Simulation summary

[r2SCAN with spin–orbit coupling] Ca2AsI (R-3m), free holes: highest power factor over relaxation time (with a coefficient of at least 100 microvolt per K, 300 K) = 4.7 ×10¹⁰ W/(m K² s)
[HSE06] NdN (Fm-3m), electrons: highest power factor over relaxation time (300 K) = 8.4 ×10¹⁰ W/(m K² s), highest power factor over relaxation time (600 K) = 23 ×10¹⁰ W/(m K² s), highest power factor over relaxation time (900 K) = 40 ×10¹⁰ W/(m K² s)
[HSE06 with spin–orbit coupling] Mg3Nb2O8 (Cmce), electrons as charge carriers: highest power factor over relaxation time (300 K) = 8.3 ×10¹⁰ W/(m K² s), highest power factor over relaxation time (600 K) = 12 ×10¹⁰ W/(m K² s), highest power factor over relaxation time (900 K) = 14 ×10¹⁰ W/(m K² s)
[HSE06 with spin–orbit coupling] GaTaF6 (Fm-3m), electrons as charge carriers (remark: The electrons are so heavy that they may hop rather than move in bands, which the calculation assumes): highest power factor over relaxation time (300 K) = 7.2 ×10¹⁰ W/(m K² s), highest power factor over relaxation time (600 K) = 5.2 ×10¹⁰ W/(m K² s), highest power factor over relaxation time (900 K) = 3.8 ×10¹⁰ W/(m K² s)